Calculated properties

## NTiV (Cmmm, No. 65)
PET-OMAD-S (machine-learned potential) results
cell volume per atom: 11 Å3/atom

## BiCaCu (Pnma, No. 62), (010) surface, slab thickness = 11.5 Å
PBEsol results
mean nearest-neighbour (NN) spacing: 2.798 angstrom
slab thickness between the outermost nuclei: 9.651 angstrom
closest atom–atom distance: 2.700 angstrom

## Mg₂SnTi (P4/mmm, No. 123), neutral interstitial N atom (Nᵢ), cell size N_atoms = 32
HISS results
N(E) within ~0.4 eV of EF: 0.410 states/eV per atom

## cristobalite-like GeSe₂ (I-42d, No. 122), Mg-on-Ge substitution (Mg_Ge), Mg doping level: 25%
GW (G0W0@r2SCAN) results
calculated width of the largest electronic gap close to EF: 1.802 eV
calculated gap between the highest occupied and lowest unoccupied levels: 1.802 eV
observed: undoped GeSe2 (amorphous): optical gap = 2.2 eV (optical absorption)

## Ba2MgB2S6 (C2/m)
r2SCANh results
calculated width of the largest electronic gap close to EF: 2.796 eV
calculated gap between the highest occupied and lowest unoccupied levels: 2.796 eV

## InGa2B2As5 (R3m)
r2SCAN results
cell parameter a: 3.824 angstrom
cell length c: 47.75 angstrom

## CaMgYZn (P4mm, No. 99), (110) surface, slab thickness = 7.6 Å
r2SCAN+SOC results
remark: doubtful: it includes the strain energy of another functional's geometry
surface energy: 0.9 J m⁻²

## Li₂N₅Ta₃ (C2/m, No. 12), (100) surface, slab thickness = 9.7 Å
r2SCAN+D3(BJ) results
surface energy: 2.2 J m⁻²